Calculated properties

Task: estimate the HSE06+D3(BJ) result for Sn3S2Se4 (No. 156) (under uniaxial strain of -0.5% in the [0001] direction).
Answer: lowest optical phonon at the zone centre (negative if imaginary) 25.50 cm⁻¹

Task: estimate the HSE06 hybrid DFT result for Cu5Si (No. 189) (under uniaxial strain of -1% in the [11-20] direction).
Answer: density of states within about 0.2 eV of the Fermi level 0.244 states/eV per atom, energy relative to the unstrained cell 0.484 meV/atom and uniaxial stress, positive in tension -0.434 GPa

Q: What does DFT (PBEsol) give for MgPt5P (No. 123)?
A: The lowest optical phonon at the zone centre (negative if imaginary) is 71.23 cm⁻¹.

Task: estimate the HSE12s result for Cu3Au-type MnNi3 (under uniaxial strain of +1% in the [110] direction) (remark: doubtful: the cell isn't fully relaxed).
Answer: calculated band gap 0.00 eV
Experiment gives unstrained MnNi3 (ordered fcc, Pm-3m) a band gap of 0 eV (metallic, no gap).

Task: estimate the SevenNet-l3i5 (machine-learned potential) result for MgH4O2I2 (No. 12).
Answer: lowest optical phonon at the zone centre (negative if imaginary) 36.81 cm⁻¹

Q: What does BEEF-vdW give for AgAuSnO2 (No. 15)?
A: The energy of formation is -0.63 eV/atom.

Q: What does EAM (force field) give for Mg2PdAl (No. 194)?
A: The volume is 20.1 Å³/atom.

Q: What does HSE06 hybrid DFT give for Cd2RuZn3 (No. 166)?
A: The density of states within about 0.4 eV of the Fermi level is 0.306 states/eV per atom and the highest zone-centre vibration of the computed cell is 288.2 cm⁻¹.

Task: estimate the optB88-vdW result for BaZnSn (No. 12).
Answer: calculated band gap 0.00 eV

Q: What does r2SCAN meta-GGA give for Ba2ZrTiS6 (Fm-3m)?
A: The volume is 23.9 Å³/atom.

Q: What does DFT (PBEsol) give for ZnScSe2 (No. 123)?
A: The energy of formation is -1.06 eV/atom.

Task: estimate the HSE06 hybrid DFT result for Sr2PtNi3 (No. 166).
Answer: energy of formation -0.20 eV/atom

Task: estimate the r2SCAN0+SOC result for Ba2GaVO6 (Fm-3m) (on the lattice of Ba2GaTaO6).
Answer: calculated smallest direct gap 3.714 eV

Q: What does HSE06 hybrid DFT give for RbCaSbCl6 (No. 149)?
A: The calculated smallest direct gap is 4.451 eV.

Q: What does WC give for GaBP2 (P3m1)?
A: The calculated smallest direct gap is 1.069 eV.

Q: What does r2SCAN meta-GGA give for CuHg2InTe4 (No. 8)?
A: The volume is 32.8 Å³/atom.